DFT results

monoclinic hafnia, (S_O + Mg_Hf) complex, charge 0, on the O site with 3 Hf at 2.04 to 2.14 Å, atom: S with 1 O at 1.70 Å, 3 Hf at 2.50 to 2.65 Å and 1 Mg at 2.66 Å, part of the defect | PBEsol ΔSCF on r2SCAN geometries (remark: such values missed their lab check, which had only other elements) | S 2p BE shift referenced to the sulfur-on-oxygen defect with charge 0: 2.37 eV
α-quartz SiO2 (P3221), Al on Si's site next to S on O's site, charge +3, atom: S with 2 O at 1.60 to 1.78 Å, part of the defect | r2SCAN ΔSCF (remark: such values missed their lab check, which had only other elements; less sure, as charge may have moved towards the hole) | S 2p BE shift referenced to the sulfur-on-oxygen defect with charge 0: 6.60 eV | core-hole screening contribution to the S 2p binding-energy shift with respect to substitutional S_O with charge 0: -0.09 eV